Q: What does LAK ΔSCF on r2SCAN geometries give for an O atom (neighbours Ga at 1.84 Å (which has 3 O), Zn at 1.94 Å (4 O), Zn at 1.95 Å (4 O), Zn at 2.36 Å (5 O); 3.33 Å from the defect) at an O vacancy (charge 0; the missing O was bonded to 2 Ga and 3 Zn; nearest metals Zn at 1.7 Å, Ga at 1.7 Å, Ga at 2.3 Å, Zn at 2.4 Å and Zn at 2.5 Å) in reduced-density amorphous InGaZnO4 (ρ = 5.53 g cm⁻³) (remark: not checked against measurements; a learned potential made the glass)?
A: The oxygen 1s core-level binding energy minus its mean value in the film without defects is -0.51 eV.

Task: estimate the r2SCAN+rVV10 result for the etch step (*O)3Si(OCH3) + H2O(g) → (*O)2Si(OCH3)(OH) + *OH (H2O breaking the Si-O back bond) on α-cristobalite SiO2(101) at a single-silanol coverage of 4.9 groups/nm² (1.63 nm² cell) (remark: this method missed its lab check on barriers).
Answer: activation barrier relative to the adsorbed reactants 1.81 eV, transition state energy E_TS referenced to the free reactants 1.08 eV and activation energy of the reverse reaction 0.54 eV